α-cristobalite SiO2(101) with 4.9 single silanols per nm², etch step (*O)3SiF + HF(g) + MeOH(g) → (*O)2SiF2 + *OH + CH3OH(g) (HF breaking the Si-O back bond, with MeOH as the proton's relay), 1.63 nm² cell / transition-state theory on r²SCAN+rVV10 (remark: this method missed its lab check on barriers; the products lie above the transition state) / log10 of the forward rate constant (s⁻¹) at 25 °C, starting from the adsorbed reactant -12.1 / log10 of the forward rate constant (s⁻¹) at 250 °C, starting from the adsorbed reactant -1.8 / log10 of the forward rate constant (s⁻¹) at 600 °C, starting from the adsorbed reactant 3.7